First-principles data

SrLuCuSe2S (space group Cmc21, no. 36) / WC (remark: doubtful: it includes the strain energy of another functional's geometry) / ΔE_mix vs. Cmcm SrLuCuSe3 and Cmcm SrLuCuS3: 12.90 meV atom⁻¹